IrK2O4 (space group No. 12) by r2SCAN+D3(BJ)-ATM -> electronic density of states near the Fermi level (within about 0.4 eV) 0.356 states/eV per atom, spin polarisation near the Fermi level 74.87 %
ReTaS4 (space group No. 2), Br_S (site 3 of 4), substituted fraction x = 1/24 by HSE06+D3(BJ) -> electronic density of states near the Fermi level (within about 0.4 eV) 0.121 states/eV per atom
Pt2Ni5CoFe6 (space group No. 38) by DFT-PBEsol -> electronic density of states near the Fermi level (within about 0.4 eV) 1.088 states/eV per atom, spin polarisation near the Fermi level -50.94 %, maximum local spin moment 2.798 μB
Hf4Se5Te3 (space group No. 6), Te_i×, supercell of 24 atoms by rVV10 -> electronic density of states near the Fermi level (within about 0.4 eV) 0.163 states/eV per atom
Cu2AgAu (space group No. 47) by optPBE-vdW -> electronic density of states near the Fermi level (within about 0.4 eV) 0.272 states/eV per atom
Ti6PdSn (space group Pm-3), W substituting for Ti, 1 in 24 by DFT-r2SCAN -> electronic density of states near the Fermi level (within about 0.4 eV) 1.043 states/eV per atom
Ga3PtY3 (space group No. 2), Ge_Ga (next to 1 Ga and 3 Pt), substituted fraction x = 1/12 by DFT-PBEsol -> electronic density of states near the Fermi level (within about 0.4 eV) 0.685 states/eV per atom
AuCu7 (space group Fm-3m), neutral Au vacancy, 32-atom cell by DFT-HSE06 -> electronic density of states near the Fermi level (within about 0.4 eV) 0.232 states/eV per atom